First-principles data

sodium lithium lanthanum phosphide NaLi₂LaP₂ (space group P3̄m1), (112̄0) face, film 4.3 angstroms in thickness by HSE06 -> ionization energy 4.03 eV
barium titanium sulfide BaTiS₄ (space group C2/c), (110) face, film 12.7 angstroms in thickness by HSE12 -> ionization energy 5.56 eV
CsCdTlCl6 (space group P312), (11-20) surface, 10.2 Å film by PBEsol -> ionization energy 7.25 eV
CuC₄NH₃I (space group P1̄), two-dimensional (2D) nanosheet, 2-layer-thick film by rev-vdW-DF2 -> ionization energy 4.53 eV
Br2 Cl4 Cs2 Ge1 (space group I4/mmm), (101) face, film 11.9 angstroms in thickness by HSE06 -> ionization energy 7.06 eV
CsIBr2 (space group R-3m), (10-10) surface, 14.8 Å film by PBEsol -> ionization energy 5.79 eV
cadmium zinc telluride CdZn₄Te₅ (space group I4̄), (100) face, film 4.9 angstroms in thickness by WC -> ionization energy 5.21 eV
F4 La2 S2 Sr1 (space group I4/mmm), (100) face, film 6.0 angstroms in thickness by PBEsol -> ionization energy 4.41 eV
Al2 As2 In1 N1 (space group P3m1), (112̄0) face, film 7.7 angstroms in thickness by N12-SX -> ionization energy 5.60 eV
Cd4ZnSTe4 (space group R3m), (11-20) surface, 8.9 Å film by HSE06 -> ionization energy 5.89 eV
Rb1 Sb1 Te2 (space group R3m), (112̄0) face, film 6.7 angstroms in thickness by HSE06 -> ionization energy 4.40 eV
magnesium lead selenide MgPb₄Se₅ (space group C2/m), (100) face, film 12.2 angstroms in thickness by HSE06 -> ionization energy 4.69 eV
CaPb2Br6 (space group C2/m), sheet, 1 layer by rVV10 -> ionization energy 7.09 eV
α-thorium(IV) chloride, (100) face, film 9.7 angstroms in thickness by HSE06 -> ionization energy 9.19 eV
LaAs₂ (lanthanum diarsenide) (space group P2₁/c), (001) face, film 20.3 angstroms in thickness by r2SCAN -> ionization energy 3.65 eV
orthorhombic CaZrO3 (space group Pnma), (001) surface, 5.6 Å film by r2SCAN+rVV10 -> ionization energy 5.89 eV
Al1 Sb1 Te3 (space group P2₁/m), (010) face, film 8.1 angstroms in thickness by HSE12s -> ionization energy 5.74 eV
barium magnesium bismuth fluoride BaMgBiF (space group P4/nmm), (100) face, film 13.9 angstroms in thickness by LDA -> ionization energy 3.48 eV
AlNbO4 (space group P2/c), (001) surface, 12.2 Å film by r2SCAN -> ionization energy 6.99 eV
AlP (aluminium phosphide) (space group P4₂/mnm), (001) face, film 7.8 angstroms in thickness by HSE06 -> ionization energy 6.26 eV
In1 S4 Sb1 (space group P2/m), two-dimensional (2D) nanosheet, 2-layer-thick film by rev-vdW-DF2 -> ionization energy 6.48 eV
As4 Ga2 In3 P1 (space group Cm), (010) face, film 4.2 angstroms in thickness by HSE06 -> ionization energy 5.63 eV
LiScSi₂O₆ clinopyroxene (space group C2/c), (001) face, film 10.1 angstroms in thickness by PBEsol -> ionization energy 5.87 eV
SnPtS2Se2, sheet by PBEsol (remark: doubtful) -> ionization energy 5.40 eV